Computed values

[r²SCAN+rVV10 on rescaled r²SCAN geometries] NbC (Fm-3m), V_Nb–B complex (remark: not checked against measurements): log₁₀ c_v for 50% B trapping at 100 °C (c_v in vacancies per host atom) = -45.5, log₁₀ c_v for 50% B trapping at 400 °C (c_v in vacancies per host atom) = -25.4, log₁₀ c_v for 50% B trapping at 800 °C (c_v in vacancies per host atom) = -16.1
[PBEsol on rescaled r²SCAN geometries] IrO2 (P42/mnm), V_Ir–B complex (remark: not checked against measurements): log₁₀ c_v for 50% B trapping at 100 °C (c_v in vacancies per host atom) = -62.4, log₁₀ c_v for 50% B trapping at 400 °C (c_v in vacancies per host atom) = -34.9, log₁₀ c_v for 50% B trapping at 800 °C (c_v in vacancies per host atom) = -22.2
[RPBE on rescaled r²SCAN geometries] ZrN (Fm-3m), V_Zr–B complex (remark: not checked against measurements): log₁₀ c_v for 50% B trapping at 100 °C (c_v in vacancies per host atom) = -18.8, log₁₀ c_v for 50% B trapping at 400 °C (c_v in vacancies per host atom) = -10.5, log₁₀ c_v for 50% B trapping at 800 °C (c_v in vacancies per host atom) = -6.7